Calculated properties

Calculations on Ru2Co2NiAl5 in #38 with MACE-MPA-0 (machine-learned potential) yield a lowest optical phonon at the zone centre (negative if imaginary) of 104.3 cm⁻¹.